AuCuSn2 (P-3m1, no. 164), (10-10) surface, 11.2 Å film / DFT (PBE) / E_surf: 0.6 J m⁻²
ThRhGa (P-62m, no. 189) / r2SCAN meta-GGA / volume: 20 A^3/atom